DFT results

Al$_{3}$Ni$_{9}$C (space group P4/mmm), +1.2% biaxial strain in the (001) plane / PET-OMat-S (machine-learned potential) / volume 11 Å³ per atom
Zn$_{2}$SnCdO$_{4}$ (space group Imm2), at 7.5 GPa / MACE-MPA-0+D3(BJ) (machine-learned potential) / volume 13 Å³ per atom
Si$_{4}$C$_{3}$Ge (space group P3m1) / rev-vdW-DF2 / density of states within about 0.2 eV of the Fermi level 0.218 states/eV per atom
SnZn$_{2}$GeO$_{6}$ (space group R3) / GLLB-SC / mean electron mass 0.26 electron masses
VCrS$_{4}$ (space group Imma), at 2 GPa / GGA-PBE / volume 17 Å³ per atom
ZrSnSr$_{2}$S$_{2}$O$_{4}$ (space group I4/m) / r²SCAN (remark: doubtful) / hole mass (harmonic mean over directions) 1.408 m_e
elpasolite (AlNaK$_{2}$F$_{6}$), +2% biaxial strain in the (110) plane / PBE+D3 / energy relative to the unstrained cell 2.345 meV/atom / mean in-plane stress, positive in tension 1.669 GPa
PdCo$_{3}$ (space group Imm2) / GGA-PBEsol / net moment 1.4 μB per atom